When a F$_{\mathrm{i}}$-Nb$_{\mathrm{Hf}}$ pair in monoclinic HfO$_{2}$ (space group P2$_{1}$/c) (charge +1, spin 1/2, about C1 symmetry, nucleus: Hf with 7 O at 2.04 to 2.24 Å, 4.23 Å from the atom with the most spin) is calculated with PBEsol on HSE06 geometries, the site spin magnetisation (Voronoi-cell integration) is 0.006 electrons.

When the Re$_{\mathrm{Si}}$ defect in 4H-SiC (4H polytype, charge 0, spin 1/2, on the hexagonal site of Si, about Cs symmetry, nucleus: Si with 4 C at 1.88 to 1.90 Å, 3.1 Å from the atom with the most spin, mean of 2 alike) is calculated with r²SCAN on HSE06 geometries (remark: a mean over unlike nuclei or directions), the site spin magnetisation (Voronoi-cell integration) is 0.020 electrons.